Calculated properties

ordered TiSi0.5Ge0.5 in Pmn21, (100) slab, 5.5 Å thick film by DFT (PBEsol) → work function Φ 4.1 eV
HfZr5N6 in C2/m, (010) surface, 9.6 Å film by r2SCAN meta-GGA (remark: doubtful: it includes the strain energy of another functional's geometry) → surface energy γ 2.7 J m-2
Cd2MgZnS2Se2 in Fmm2 by PET-OMat-S (machine-learned potential) → Hill-averaged shear modulus GH 19.59 GPa, VRH Young's modulus 52.19 GPa, highest zone-center phonon frequency of the computed cell 302.1 cm⁻¹, excess enthalpy over a mechanical mixture of Pmm2 CdZnSSe and Pmm2 CdMgSSe 0.692 meV/atom, Poisson's ratio (Hill) 0.332, polycrystalline P-wave velocity 4.230 km s⁻¹
CaLaIn2 in I4/mmm by PET-OMat-S (machine-learned potential) → elastic modulus C44 24.28 GPa, highest zone-center phonon frequency of the computed cell 171.9 cm⁻¹, excess enthalpy over a mechanical mixture of I4/mmm CaIn and I4/mmm LaIn -12.16 meV/atom, Poisson's ratio (Hill) 0.272, polycrystalline P-wave velocity 3.518 km s⁻¹, aggregate shear-wave velocity VS 1.969 km s⁻¹
ZrAlN2 in P-3m1, (10-10) slab, 5.2 Å thick film by DFT (PBE) → average nearest-neighbor distance ⟨dNN⟩ 2.033 Å, z_max − z_min of the slab's atomic positions 3.698 Å, min. internuclear distance 1.984 Å
germanium diselenide (GeSe2) in Fdd2, (100) slab, 9.8 Å thick film by DFT (PBE) → VBM depth below vacuum 5.5 eV
Sc3In2GaN6 in C2/m by DFT (PBE) → compression modulus 180 GPa
Ga3AlP2As2 in Pmm2, Cd_Ga (site 1 of 3), x_Cd = 8.33% by DFT-LDA → calculated maximum gap around the Fermi energy 0.697 eV, calculated HOMO-LUMO gap 0.000 eV